Within LAK on r²SCAN geometries, an O atom (bonded to 1 In, 1 Ga and 2 Zn at 1.90 to 2.23 Å) in a-InGaZnO4 cooled at a rate of 270 × 10¹² K/s (non-defective cell, melt-quench realization 1) (remark: such values missed their lab check; a learned potential made the glass) is found to have a NQCC C_Q for ¹⁷O of -1.95 MHz.